Calculated properties

| compound | symmetry | case | method | remark | result |
|---|---|---|---|---|---|
| KCsSBr3I3 | R3m | - | PBEsol | - | calculated largest Eg near the Fermi energy 0.659 eV; calculated energy separation between the highest filled and lowest empty states 0.659 eV |
| NbZr2VO8 | I-4 | - | MACE-MPA-0 (machine-learned potential) | - | average volume per atom 11 Å3/atom |
| θ-Al2O3 | C2/m | (1 0 0) surface plane, film thickness 17.4 Å | RPBE | - | valence band maximum below the vacuum level 6.7 eV |
| AgNi | P-6m2 | (11-20) surface plane, film thickness 5.4 Å | LDA | - | DOS spin polarization near EF -72.95 % |
| ordered AlP0.4As0.6 | R3m | (11-20) surface plane, film thickness 4.0 Å | vdW-DF2 | - | valence band maximum below the vacuum level 5.8 eV |
| CrLaGe3 | P6_3/mmc | Sr atom occupying a La lattice site (Sr_{La}), 25% Sr doping | WC | - | density of states within about 0.4 eV of the Fermi energy 0.342 states/eV per atom; DOS spin polarization near EF -17.16 %; M_tot per cell 5.731 μB; maximum atom-resolved spin moment 1.541 μB |
| Si3Ge2Sn | P3m1 | P atom occupying a Ge lattice site (P_{Ge}) (site 4 of 4), substituted fraction x = 1/12 | PBE | doubtful: it includes the strain energy of another functional's geometry | substitution energy 0.5 eV |
| FeB-type HfSi | Pnma | (100) surface, 3.4 Å film | r2SCAN+rVV10 | - | vacuum work function 3.1 eV |